Task: estimate the r²SCAN+rVV10 result for a rearranged form of bare monoclinic ZrO2(001), after replacing 8.4 O per nm² by S (simulation cell with a 1.07 nm² cross-section parallel to the surface) (remark: a rebuilt layer, which a real surface needn't reach; from a provisional projection).
Answer: ICOHP_avg,before of retained Zr–O back bonds for surface Zr that ends up bonded to 2 added S -3.82 eV and avg. ICOHP (Zr–O back bonds, intact), after modification, surface Zr bound to 2 added S -3.79 eV